Simulation summary

With DFT (LDA), we obtain for Ti2ZnGe3 in Amm2 a near-Fermi-level density of states (DOS, window half-width ≈ 0.2 eV) of 0.512 states/eV per atom.